DFT results

SevenNet-0 (machine-learned potential) predicts that Li2YScTe4 [P2/m] has an energy of formation of -1.28 eV/atom. MS-B86bl predicts that ZnNi<sub>5</sub> [Cmmm, no. 65] has a net moment of 0.42 μB/atom.